DFT results

With r2SCAN ΔSCF, we obtain for a Hf atom (bonded to 6 O at 2.03 to 2.38 Å and 1 Cl at 2.64 Å; bonded to the added Cl; 3.5 Å into the amorphous HfO2 from the electrode's outer plane) at interstitial Cl (2.3 Å into the amorphous HfO2 from the electrode's outer plane) in a stack of amorphous HfO₂ layer between (001)-oriented TiN electrodes with an additional 5.2 oxygen atoms per square nanometre (remark: atoms' shifts narrowly missed their lab check; one small model of the interface; the stack has a lower, rebuilt form; includes a wider rearrangement of the stack; the oxide's binding energies are probably too high) a Hf 4f binding energy relative to gas-phase HfF₄ (solid referenced to the Fermi level, gas to the vacuum level) of -8.54 eV.